Computed values

orthorhombic AlAsO4 in No. 65 by r2SCAN+rVV10, averaged at 300 K => mean hole mass 1.34 mₑ
tetragonal Hg2CdF6 in No. 139 by r2SCAN+rVV10, averaged at 300 K => mean hole mass 9.84 mₑ
trigonal SrCd2Br6 in No. 162 by r2SCAN, averaged at 300 K => mean hole mass 3.08 mₑ
tetragonal BiOCl in P4/nmm by r2SCAN+D4, averaged at 300 K => mean hole mass 1.12 mₑ
Pb3(BO3)2 in C2/m by r2SCAN, averaged at 300 K => mean hole mass 1.22 mₑ
vacancy-ordered double perovskite Tl2ZrCl6 in Fm-3m by r2SCAN+rVV10, averaged at 300 K => mean hole mass 1.60 mₑ
monoclinic TlAlF6 in No. 14 by r2SCAN+rVV10, averaged at 300 K => mean hole mass 3.63 mₑ
monoclinic Cd(BF4)I in No. 5 by r2SCAN, averaged at 300 K => mean hole mass 7.97 mₑ